formula & space group & case & functional & result \\
\hline
Au1 Ba1 & Pm-3m, No. 221 & - & DFT (PBEsol) & polycrystalline P-wave velocity 2.584 km s⁻¹; transverse acoustic velocity vT in polycrystalline form 1.332 km s⁻¹; Debye temperature from elastic constants 142.8 K \\
Sc2Te3 & Fmm2 & - & r²SCAN+D3(BJ) & formation energy from the elements -1.4 eV per atom \\
Bi1 K1 S1 Te1 & R3m, No. 160 & - & r2SCAN meta-GGA & formation energy from the elements -0.8 eV per atom \\
Ba1 Ge1 Li2 S1 Se2 Te1 & Cm, No. 8 & lattice parameters set to Li2BaSiSTeSe2 values & AM05 & calculated direct gap Eg,dir 1.006 eV \\